Calculated properties

La$_2$CuSn in #11; DFT-r2SCAN; orbital-resolved DOS at E$_F$ for La 5d (eV⁻¹ per La atom) 0.78; orbital-resolved DOS at E$_F$ for La 4f (eV⁻¹ per La atom) 0.065; orbital-resolved DOS at E$_F$ for Cu 3d (eV⁻¹ per Cu atom) 0.053; orbital-resolved DOS at E$_F$ for Sn 5s (eV⁻¹ per Sn atom) 0.018; orbital-resolved DOS at E$_F$ for Sn 5p (eV⁻¹ per Sn atom) 0.28
AcRePO in #129; DFT-r2SCAN; orbital-resolved DOS at E$_F$ for Ac 6d (eV⁻¹ per Ac atom) 0.075; orbital-resolved DOS at E$_F$ for Ac 5f (eV⁻¹ per Ac atom) 0.021; orbital-resolved DOS at E$_F$ for Re 5d (eV⁻¹ per Re atom) 1.03; orbital-resolved DOS at E$_F$ for P 3p (eV⁻¹ per P atom) 0.11; orbital-resolved DOS at E$_F$ for O 2p (eV⁻¹ per O atom) 0.015
Sc$_5$Si$_2$Te in #140; DFT-r2SCAN; orbital-resolved DOS at E$_F$ for Sc 3d (eV⁻¹ per Sc atom) 0.99; orbital-resolved DOS at E$_F$ for Si 3p (eV⁻¹ per Si atom) 0.16; orbital-resolved DOS at E$_F$ for Te 5s (eV⁻¹ per Te atom) 0.011; orbital-resolved DOS at E$_F$ for Te 5p (eV⁻¹ per Te atom) 0.041
Sc2Pt2Ga3Al in Cm; DFT-r2SCAN; orbital-resolved DOS at E$_F$ for Sc 3d (eV⁻¹ per Sc atom) 0.66; orbital-resolved DOS at E$_F$ for Pt 5d (eV⁻¹ per Pt atom) 0.16; orbital-resolved DOS at E$_F$ for Ga 4s (eV⁻¹ per Ga atom) 0.020; orbital-resolved DOS at E$_F$ for Ga 4p (eV⁻¹ per Ga atom) 0.23; orbital-resolved DOS at E$_F$ for Al 3p (eV⁻¹ per Al atom) 0.22
Ag$_5$Au$_6$Sn in #71; DFT-r2SCAN; orbital-resolved DOS at E$_F$ for Ag 4d (eV⁻¹ per Ag atom) 0.047; orbital-resolved DOS at E$_F$ for Au 5d (eV⁻¹ per Au atom) 0.086; orbital-resolved DOS at E$_F$ for Sn 5s (eV⁻¹ per Sn atom) 0.10; orbital-resolved DOS at E$_F$ for Sn 5p (eV⁻¹ per Sn atom) 0.60
Sr4InBi8 in Pmm2; r²SCAN+rVV10; orbital-resolved DOS at E$_F$ for Sr 4d (eV⁻¹ per Sr atom) 0.16; orbital-resolved DOS at E$_F$ for In 5s (eV⁻¹ per In atom) 0.069; orbital-resolved DOS at E$_F$ for In 5p (eV⁻¹ per In atom) 0.16; orbital-resolved DOS at E$_F$ for Bi 6s (eV⁻¹ per Bi atom) 0.025; orbital-resolved DOS at E$_F$ for Bi 6p (eV⁻¹ per Bi atom) 0.37
Y$_2$FeIr$_4$P$_3$ in #115; DFT-r2SCAN; orbital-resolved DOS at E$_F$ for Y 4d (eV⁻¹ per Y atom) 0.25; orbital-resolved DOS at E$_F$ for Fe 3d (eV⁻¹ per Fe atom) 0.24; orbital-resolved DOS at E$_F$ for Ir 5d (eV⁻¹ per Ir atom) 0.19; orbital-resolved DOS at E$_F$ for P 3p (eV⁻¹ per P atom) 0.11
TiRh$_4$ in #87; DFT-r2SCAN; orbital-resolved DOS at E$_F$ for Ti 3d (eV⁻¹ per Ti atom) 0.33; orbital-resolved DOS at E$_F$ for Rh 4d (eV⁻¹ per Rh atom) 0.69
TiPd$_8$Zn$_2$ in #12; DFT-r2SCAN; orbital-resolved DOS at E$_F$ for Ti 3d (eV⁻¹ per Ti atom) 1.39; orbital-resolved DOS at E$_F$ for Pd 4d (eV⁻¹ per Pd atom) 0.34; orbital-resolved DOS at E$_F$ for Zn 3d (eV⁻¹ per Zn atom) 0.011
HfZr$_3$N in #221; DFT-r2SCAN; orbital-resolved DOS at E$_F$ for Hf 5d (eV⁻¹ per Hf atom) 1.57; orbital-resolved DOS at E$_F$ for Zr 4d (eV⁻¹ per Zr atom) 0.68; orbital-resolved DOS at E$_F$ for N 2p (eV⁻¹ per N atom) 0.055
Hf$_2$Rh$_2$Al in #71; DFT-r2SCAN; orbital-resolved DOS at E$_F$ for Hf 5d (eV⁻¹ per Hf atom) 1.03; orbital-resolved DOS at E$_F$ for Rh 4d (eV⁻¹ per Rh atom) 0.30; orbital-resolved DOS at E$_F$ for Al 3p (eV⁻¹ per Al atom) 0.41
Ba$_2$Ag$_4$GaSn$_3$ in #115; DFT-r2SCAN; orbital-resolved DOS at E$_F$ for Ba 5d (eV⁻¹ per Ba atom) 0.55; orbital-resolved DOS at E$_F$ for Ag 4d (eV⁻¹ per Ag atom) 0.080; orbital-resolved DOS at E$_F$ for Ga 4s (eV⁻¹ per Ga atom) 0.10; orbital-resolved DOS at E$_F$ for Ga 4p (eV⁻¹ per Ga atom) 0.61; orbital-resolved DOS at E$_F$ for Sn 5s (eV⁻¹ per Sn atom) 0.038; orbital-resolved DOS at E$_F$ for Sn 5p (eV⁻¹ per Sn atom) 0.70
Ca$_2$Mg$_2$Zn$_{15}$ in #166; DFT-r2SCAN; orbital-resolved DOS at E$_F$ for Ca 3d (eV⁻¹ per Ca atom) 0.67; orbital-resolved DOS at E$_F$ for Zn 3d (eV⁻¹ per Zn atom) 0.008
Y$_8$Pd$_{24}$Al in #221; DFT-r2SCAN; orbital-resolved DOS at E$_F$ for Y 4d (eV⁻¹ per Y atom) 0.26; orbital-resolved DOS at E$_F$ for Pd 4d (eV⁻¹ per Pd atom) 0.058; orbital-resolved DOS at E$_F$ for Al 3p (eV⁻¹ per Al atom) 0.26
La4Ga2Si5 in P2/m; DFT-r2SCAN; orbital-resolved DOS at E$_F$ for La 5d (eV⁻¹ per La atom) 0.51; orbital-resolved DOS at E$_F$ for La 4f (eV⁻¹ per La atom) 0.063; orbital-resolved DOS at E$_F$ for Ga 4s (eV⁻¹ per Ga atom) 0.009; orbital-resolved DOS at E$_F$ for Ga 4p (eV⁻¹ per Ga atom) 0.16; orbital-resolved DOS at E$_F$ for Si 3p (eV⁻¹ per Si atom) 0.16
Ca8Ir2Cu in Cm; DFT-r2SCAN; orbital-resolved DOS at E$_F$ for Ca 3d (eV⁻¹ per Ca atom) 0.33; orbital-resolved DOS at E$_F$ for Ir 5d (eV⁻¹ per Ir atom) 0.18; orbital-resolved DOS at E$_F$ for Cu 3d (eV⁻¹ per Cu atom) 0.039